Calculated properties

reaction tmm* → CH2C(CH)CH2* + H* on Ru(10-11), tmm: trimethylenemethane by RPBE//rev-vdW-DF2 (remark: not checked against measurements) -> ΔrE for separately adsorbed species -0.05 eV
loss of one H atom from adsorbed Si2H6 to the Mo(110) surface, leaving SiH3SiH2* and H*, at an oxygen precoverage of 10.7 atoms per nm², slab cell with a surface area of 1.12 nm² by r2SCAN+rVV10//rev-vdW-DF2 (remark: not checked against measurements; the layer rearranges into a higher form than its reference, and a lower one may exist; an adsorbate has partly split; an adsorbed state may be short-lived; it may split as it lands; the layer rearranges into a lower form than its reference; the layer has a lower arrangement that the search missed) -> ΔrE for separately adsorbed species -1.22 eV